First-principles data

PBEsol gives neutral interstitial hydrogen (H$_{\mathrm{i}}$) in C$_{5}$GeSi$_{4}$Sn$_{2}$ (space group P3m1) (36-atom supercell, referenced to the pure elements) a formation energy of 0.30 eV. PET-OMAD-S (machine-learned potential) gives zinc-site gallium (Ga$_{\mathrm{Zn}}$) in Al$_{5}$Zn$_{2}$ (space group C2/m) (+1.5% equibiaxial strain in (001) ∥ cubic {311}, replacing 1 in every 10) a substitution energy of -0.06 eV. HSE06@PBE gives a sheet of antimony(III) sulfide (Sb$_{2}$S$_{3}$) (space group C2/m) (number of layers: 2) an ionization energy of 6.27 eV. r2SCAN predicts that S$_{4}$Sc$_{2}$Zn (space group Fd-3m) has an electron effective mass of 0.30 electron masses.